crystal	symmetry	case	lab value	method	remark	result
GeHf5N8	Pm, No. 6	-	-	PBEsol	doubtful: it includes the strain energy of another functional's geometry	formation energy per atom -1.3 eV atom⁻¹
α-LiH2N	-	-4.5% (110) biaxial strain	-	r²SCAN	-	energy difference ΔE with respect to the unstrained lattice 6.975 meV/atom; average in-plane normal stress (+ tensile, − compressive) -3.363 GPa
La2Tl2Sb2O	Imm2, No. 44	-	-	MACE-MPA-0 (machine-learned potential)	without LO-TO splitting	highest-frequency Γ mode without LO–TO splitting 370 cm-1
NbHfBa2O6	P4/mmm, No. 123	-	-	PBE	doubtful: it includes the strain energy of another functional's geometry	formation energy per atom -3.1 eV atom⁻¹
ordered Mg0.5Zn0.5S0.25Se0.25Te0.5	P4mm, No. 99	-	-	rev-vdW-DF2	-	electronic DOS in a window of about ±0.2 eV centered on the Fermi energy 0.135 states/eV per atom
AlLaO3	I4/mcm, No. 140	-	AlLaO3 (perovskite, R-3c): formation enthalpy = -3.7345 eV/atom (298 K)	LAK	doubtful: it includes the strain energy of another functional's geometry	formation energy per atom -3.7 eV atom⁻¹
Ge3Si3N8	C2	+2% biaxial strain in the (010) plane	-	PBE	-	longest Si–X distance (X = first-shell neighbor) 1.787 Å; strain component in the direction normal to (010) -2.030 %
CrPtSTe	R3m, No. 160	-	-	rev-vdW-DF2	-	electronic DOS in a window of about ±0.2 eV centered on the Fermi energy 0.501 states/eV per atom; average vF 3.720 10⁵ m/s; spin polarization near the Fermi level 65.42 %; largest atomic spin magnetic moment 2.563 Bohr magnetons